[r2SCAN+rVV10] zirconium titanium nitride (ZrTi2N4) (Cmcm, #63), Ga_Ti, on 1 of 12 sublattice sites: substitution energy = 4.96 eV
[mBEEF] cobalt hafnium silicide (Co2HfSi2) (I4/mmm, #139), Bi_Si, on 1 of 10 sublattice sites (remark: doubtful: it includes the strain energy of another functional's geometry): substitution energy = 3.87 eV
[HSE06] cesium gold manganese bromide (Cs2AuMnBr6) (I4/mmm, #139), (100)-oriented surface, 15.4 Å thick: ionization potential = 6.96 eV
[r²SCAN] TaAu intermetallic, film, in (101) orientation,, thickness ≈ 12 Å, indexed as {111} in the underlying cubic cell, Nb substituted for the outermost Ta: electron work function = 4.54 eV
[PBEsol] pyrochlore-type indium pyrosilicate, Bi_In, on 1 of 8 sublattice sites: substitution energy = 1.60 eV
[AM05] lanthanum boride (La3B4) (Immm, #71), (100)-oriented surface, 7.9 Å thick: electron work function = 1.99 eV
[PET-MAD-S 1.6 (machine-learned potential)] tin cadmium telluride (Sn5CdTe6) (C2/m, #12): incompressibility = 39 GPa
[r²SCAN] RuCo2GeSi2 (P4mm), (110) surface, 8.1 Å film: electronic density of states near the Fermi level (within about 0.2 eV) = 0.393 states/eV per atom, spin polarisation in the vicinity of the Fermi level = 0.25 %, maximum atom-resolved spin moment = 0.908 μ_B
[PBEsol] D022 niobium trialuminide (I4/mmm, #139), Be_Al (site 1 of 2), dopant: Be, 6.67%: electronic density of states near the Fermi level (within about 0.4 eV) = 0.239 states/eV per atom
[PBEsol] Ir2Co5 intermetallic (R-3m, #166), (11-20)-oriented surface, 3.9 Å thick: electronic density of states near the Fermi level (within about 0.2 eV) = 1.600 states/eV per atom, spin polarisation in the vicinity of the Fermi level = -45.79 %, maximum atom-resolved spin moment = 1.930 μ_B
[HSE06] CaYS2 (P63/mmc), (11-20) surface, 3.9 Å film: electronic density of states near the Fermi level (within about 0.2 eV) = 0.481 states/eV per atom
[HSE06] rubidium zinc phosphide (RbZnP) (P-6m2, #187), (11-20)-oriented surface, 6.1 Å thick: electron affinity = 2.17 eV